First-principles data

| Crystal | Symmetry | Case | Functional | Remark | Result |
|---|---|---|---|---|---|
| Ca6SeSTe4 | C2/m | - | optB88-vdW | - | hole mass (harmonic mean over directions) 0.363 m_e |
| RhBiI6 | C2 | - | HSE06+D3(BJ) | - | lowest optical phonon at the zone centre (negative if imaginary) 20.83 cm⁻¹ |
| GaAl3PAs3 | Amm2 | -1.5% biaxial strain in the (001) plane | GGA-PBEsol | - | lowest optical phonon at the zone centre (negative if imaginary) 66.76 cm⁻¹; mean lattice thermal conductivity at 300 K 36.25 W/(m K); mean lattice thermal conductivity at 300 K with a single isotope of each element 36.70 W/(m K) |
| AlIn3NAs3 | Cm | at the lattice parameters of In3AlNP3 | GGA-PBEsol | - | mean distance to the nearest neighbour 2.287 Å; mean distance from the As site to its 4 nearest neighbours 2.514 Å |
| PbSnZnBeP4 | I-4 | - | PET-OMat-S (machine-learned potential) | - | shear modulus (Hill average) 39.66 GPa; Young's modulus (Hill average) 98.84 GPa; elastic constant C11 100.1 GPa; elastic constant C12 46.34 GPa; elastic constant C13 47.61 GPa; elastic constant C33 101.1 GPa |
| KNa2POS3 | Cm | - | GGA-PBEsol | without LO-TO splitting | highest zone-center phonon frequency 1001 cm-1 |
| CdMgC2N4 | R-3m | (2+2) SL | PET-OMat-S (machine-learned potential) | - | volume 12.5 Å³/atom |
| CuAuLaCa | P3m1 | at the lattice parameters of CaLaIrCu | GGA-PBEsol | - | resistivity times mean free path, ρλ (in the basal plane) 14.16 10⁻¹⁶ Ω m²; resistivity times mean free path, ρλ (along c) 19.67 10⁻¹⁶ Ω m² |
| AlInAgZr | Pmmm | - | DFT-LDA | - | volume 18.3 Å³/atom |
| SnCuY | P4/nmm | - | r2SCAN meta-GGA | - | resistivity from phonons at 300 K (in the basal plane) 26.80 μΩ cm; resistivity from phonons at 300 K (along c) 40.05 μΩ cm; electron-phonon coupling constant λ 0.239; electrons' mean free path at 300 K 9.778 nm |
| Y2CuSn | P4/mmm | on the lattice of Y2AgSn | GGA-PBEsol | - | resistivity times mean free path, ρλ (in the basal plane) 14.38 10⁻¹⁶ Ω m²; resistivity times mean free path, ρλ (along c) 18.47 10⁻¹⁶ Ω m² |
| MoAs | P63/mmc | - | r2SCAN meta-GGA | - | density 8.776 g/cm³; mean distance to the nearest neighbour 2.548 Å; lattice constant a 3.349 Å; lattice constant c 13.31 Å; mean distance from the As site to its 6 nearest neighbours 2.551 Å |